Compound, Symmetry, System, Method, Remark, Result
Ca(N3)2, Fddd, "P on N's site, site 16g at 0.12 0.12 0.5", r2SCAN with HSE06 band edges, -, number of unpaired electrons (q = +1) 1; number of unpaired electrons (q = 0) 0.00; number of unpaired electrons (q = -1) 1; number of unpaired electrons (q = -2) 0.00
GaAs, -, "P migration by the vacancy mechanism, zinc-blende, on As's site, paired with a vacancy of As, charge +1", HSE, this method missed its lab check, three-dimensional diffusion barrier 2.57 eV
Al4GeO8, C2/m, V_Ge, r2SCAN with HSE06 band edges, further charges may be stable, number of unpaired electrons (q = +2) 0.00; number of unpaired electrons (q = +1) 1; number of unpaired electrons (q = -1) 3; number of unpaired electrons (q = -2) 2; number of unpaired electrons (q = -3) 1; number of unpaired electrons (q = -4) 0.00
Be2Ge2AsP3, C2, self-trapped electron, r²SCAN, no self-trapped carrier was found, trapping energy E_trap 0.00 eV